crystal	case	method	remark	result
rutile GeO2	substitutional molybdenum impurity at the germanium site, charge 0, spin 1, about D2h symmetry, nucleus: Mo with 6 O at 1.97 to 1.99 Å, part of the defect and with the most spin	HSE	not checked against measurements	quadrupole coupling constant e²qQ/h of ⁹⁵Mo 10.5 MHz; electric field gradient asymmetry parameter 0.57
4H-SiC	molybdenum in an interstitial position, 4H polytype, charge +1, spin 1/2, about C3v symmetry, nucleus: Mo with 6 Si at 2.19 to 2.57 Å and 6 C at 2.19 to 2.31 Å, part of the defect and with the most spin	r²SCAN on HSE06 geometries	not checked against measurements	quadrupole coupling constant e²qQ/h of ⁹⁵Mo -3.69 MHz